Q: What does r²SCAN give for asymmetric Σ75 boundary between bcc Mo grains with (3 -4 0) and (2 -11 10) boundary planes, misorientation 52.2°, with an interstitial N atom (MLFF-screened site, rank 1 out of 147 counting from the most stable, areal solute concentration 0.67 atoms/nm²) (remark: not checked against measurements)?
A: The impurity segregation energy from the most stable site in the molybdenum bulk (negative if the impurity is bound) is -2.12 eV.